When Bi3ScS6 (space group #148) is calculated with HSE06, the calculated least direct gap is 2.64 eV, the density is 5.42 g/cm³ and the energy above competing phases is 44 meV/atom.
We ran r²SCAN on Sr6CaSn(BO3)6 (space group #148) and found that its lattice thermal conductivity in its best direction at 300 K by the Boltzmann equation in r2SCAN is 1.90 W/(m K).
When Ca2Mo3O8 (space group #2) is calculated with HSE06, on the structure from r2SCAN+U, the electronic permittivity is 4.56.
We ran r2SCAN+rVV10 on Sc2SnTe4 (space group #12) and found that its volume is 31.8 Å³ per atom.